Crystal & Space group & Functional & Remark & Result \\
\hline
sodium manganese chromium sulfide (Na$_{3}$MnCr$_{3}$S$_{8}$) & R$\bar{3}$m & r²SCAN & - & K/G 1.55; longitudinal wave speed c$_{L}$ 5.75 km/s; transverse acoustic velocity 3.39 km/s; mean sound velocity v$_{m}$ 3.76 km/s; Debye temperature (Θ$_{D}$) 421 K; minimum lattice thermal conductivity 0.99 W/mK \\
Li2Cu2IrO6 & C2/m & r²SCAN & - & magnetic moment 0.00 Bohr magnetons per atom \\
AgBi$_{2}$FO$_{3}$ & P2$_{1}$/m & r2SCAN+rVV10 & - & G-modulus 24.4 GPa; Young's modulus 64.6 GPa; Poisson's coefficient ν 0.33; density 8.77 g/cm^3; bulk modulus B 59.4 GPa; A^U 1.6 \\
Cl$_{2}$Cs$_{2}$I$_{4}$Mo & P$\bar{1}$ & r2SCAN+U+rVV10 shifted to the HSE06 gap & - & refractive index extrapolated to infinite wavelength 3.14; optical dielectric constant 9.88; real refractive index (589 nm) 1.94; double refraction at long wavelengths 2.325; refractive-index anisotropy at 589 nm 0.872; direct absorption edge (α = 1 μm⁻¹) 0.42 eV \\
Th2Al2C3 & Pnnm & r²SCAN & - & average volume per atom 15.8 Å³/atom \\
Co-Pt compound CoPt & Cm & r²SCAN & - & Fermi-level density of states g(E$_{F}$) in the presence of SOC 0.73 per eV per atom; cohesive energy including spin-orbit coupling 4.97 eV per atom \\
K2NdAcTe4 & #10 & HSE & 4f levels left out & computed band-gap energy 2.15 eV \\
TlAgPuTe3 & Cmcm & r2SCAN+rVV10 & - & hole effective mass along the a axis 1.2 m₀; effective mass of holes in the b direction 2.0 m₀; hole effective mass along the c axis 9.4 m₀ \\
thallium cerium actinium sulfide (Tl$_{2}$CeAcS$_{4}$) & P2/m & r2SCAN+rVV10 & - & depth of the other spin channel's band edge below the valence band maximum 1.01 eV; opposite-spin conduction band edge above the CBM 0.38 eV \\
Cu-Zn compound Cu$_{5}$Zn & Cmmm & r²SCAN & - & interband contribution to ε$_{2}$ at 3 eV 6.0; interband contribution to ε$_{2}$ at 5 eV 7.0 \\
NbRuTe2 & P21/c & r2SCAN+rVV10 & - & electronic DOS at the Fermi energy 0.84 per eV per atom \\
AgFeO$_{8}$S$_{2}$ & C2/m & r2SCAN+U shifted to the HSE06 gap & - & computed blueshift of the absorption onset from the bandgap 0.00 eV; direct absorption edge (α = 10 μm⁻¹) 2.70 eV; coefficient of direct absorption for 589 nm light 0.00 per μm; ideal PCE at 0.5 μm absorber thickness (direct transitions only) 10.0 % \\